First-principles data

DFT (r2SCAN) predicts that Sr substituting for Na (site 1 of 3) in Na2UF6 [P-3] (1 in 8) has a calculated widest DOS gap near the Fermi level E_F of 1.006 eV and a calculated HOMO-LUMO gap of 0.000 eV. DD-RSH-CAM gives tetragonal CdHgS2 [I-42d, No. 122] a calculated widest DOS gap near the Fermi level E_F of 1.470 eV and a calculated HOMO-LUMO gap of 1.470 eV.